Calculated properties

Calculations on free-standing wz-ZnO(0001) (bulk space group P6_3mc, thickness of 2 cation layers) (bare, faces named by its polarization as cut) with PBEsol on r2SCAN+rVV10 geometries (remark: not checked against measurements; the film left that phase as it relaxed, and what it became depends on the search) yield a slab energy in excess of the bulk crystal divided by the total area of both surfaces of 0.695 J m-2, an energy relative to bulk wurtzite (P63mc) of 392.0 meV per cation and a difference in vacuum energy level, positively poled face minus negatively poled face of -0.02 eV.

With LDA, we obtain for Y-doped layered hexagonal Ga0.75Sc0.25N (4.17% of cation sites, layers held flat) (stress-free, one quasi-random Ga34Sc12Y2N48 cell) (remark: not checked against measurements) a unit-cell parameter a of 3.417 Å and a c of 4.534 Å.